Computed values

Calculations on tetragonal (P42/nmc) HfO2 with Sc on 12.5% of the cation sites and compensating vacancies on 3.12% of the O sites (clamped to the polar phase's (111) plane at +2% biaxial strain, in its own lowest orientation, one quasi-random Hf28Sc4O62 cell) with r²SCAN+rVV10 (remark: the tetragonal cell is distorted, and is tetragonal only on average) yield an average bond distance of Sc to its bonded neighbors of 2.138 Å.